{"compound": "Rb3KH4", "space_group": "Cmmm", "method": "DFT-LDA", "remark": "doubtful", "mean electron mass [electron masses]": 0.57}
{"compound": "sodium hexafluorobismuthate", "space_group": "R-3", "method": "GGA-PBEsol", "mean electron mass [electron masses]": 1.28}
{"compound": "Ti2CN4", "space_group": "P-3m1", "method": "vdW-DF", "mean electron mass [electron masses]": 1.20}
{"compound": "Ba2PtSe", "space_group": "R-3m", "method": "GGA-PBEsol", "remark": "doubtful", "mean electron mass [electron masses]": 0.30}
{"compound": "Mg2Hg2SeTe3", "space_group": "P-4m2", "method": "r2SCAN+rVV10", "mean electron mass [electron masses]": 0.11}
{"compound": "SrCaNCl", "space_group": "R-3m", "method": "DFT-LDA", "mean electron mass [electron masses]": 0.56}
{"compound": "KScTe2", "space_group": "P63/mmc", "method": "HSEsol", "mean electron mass [electron masses]": 0.55}
{"compound": "Hg3PbSe4", "space_group": "P-43m", "method": "HSE", "mean electron mass [electron masses]": 0.34}
{"compound": "ScGaAl2N4", "space_group": "P-42m", "method": "AM05", "mean electron mass [electron masses]": 0.32}
{"compound": "Sn3SiO8", "space_group": "R-3", "method": "AM05", "mean electron mass [electron masses]": 0.17}
{"compound": "Ag2Al2STe3", "space_group": "C2", "method": "r²SCAN", "mean electron mass [electron masses]": 0.17}
{"compound": "LiNbOsPb", "space_group": "F-43m", "method": "r²SCAN", "mean electron mass [electron masses]": 0.42}
{"compound": "ScGa2AlN4", "space_group": "Cmmm", "method": "WC", "mean electron mass [electron masses]": 0.21}
{"compound": "Ga5PAs2Sb2", "space_group": "Imm2", "method": "HSE12s", "mean electron mass [electron masses]": 0.07}
{"compound": "SnGeSeTe", "space_group": "R3m", "method": "GGA-PBEsol", "remark": "doubtful: the gap is so narrow that the bands may be inverted", "mean electron mass [electron masses]": 0.12}
{"compound": "VNO", "space_group": "P21/c", "method": "GGA-PBEsol", "mean electron mass [electron masses]": 1.16}
{"compound": "Ca4H7F", "space_group": "P-43m", "method": "GGA-PBEsol", "mean electron mass [electron masses]": 0.55}
{"compound": "C2SbO3", "space_group": "C2/m", "method": "rVV10", "remark": "doubtful: it relaxed to a cell whose proportions differ from the given one's by over 8%", "mean electron mass [electron masses]": 1.24}
{"compound": "SrCa5S2Se4", "space_group": "C2/m", "method": "GGA-PBEsol", "remark": "doubtful", "mean electron mass [electron masses]": 0.39}
{"compound": "RbKCsTiOF5", "space_group": "Imm2", "method": "v2-sregTM", "remark": "doubtful", "mean electron mass [electron masses]": 6.05}
{"compound": "Sr2LaSbO6", "space_group": "C2/m", "method": "TASK", "mean electron mass [electron masses]": 0.61}
{"compound": "gadolinium pyrosilicate", "space_group": "C2/m", "method": "PBEsol+U", "mean electron mass [electron masses]": 0.51}
{"compound": "Ba3B2Hf3O12", "space_group": "P-62m", "method": "r2SCAN+D3(BJ)-ATM", "mean electron mass [electron masses]": 0.72}
{"compound": "antifluorite lithia", "method": "GGA-PBEsol", "mean electron mass [electron masses]": 0.51}
{"compound": "Y2Na2S2TeSe", "space_group": "Amm2", "method": "HSE", "mean electron mass [electron masses]": 0.40}
{"compound": "Hf3S4Se2", "space_group": "Cm", "method": "rVV10", "remark": "doubtful", "mean electron mass [electron masses]": 0.58}
{"compound": "Zn4S2SeTe", "space_group": "P3m1", "method": "HSE", "mean electron mass [electron masses]": 0.17}
{"compound": "LiAgGa2Te4", "space_group": "I-4", "method": "GGA-PBEsol", "mean electron mass [electron masses]": 0.12}
{"compound": "BePb4SSe4", "space_group": "R3m", "method": "r²SCAN", "mean electron mass [electron masses]": 0.72}
{"compound": "TeAsBr", "space_group": "P3m1", "method": "rev-vdW-DF2", "mean electron mass [electron masses]": 0.22}
{"compound": "Sb2SO6", "space_group": "C2/c", "method": "HSE", "mean electron mass [electron masses]": 1.08}
{"compound": "BaHSI", "space_group": "P63mc", "method": "r²SCAN", "mean electron mass [electron masses]": 0.76}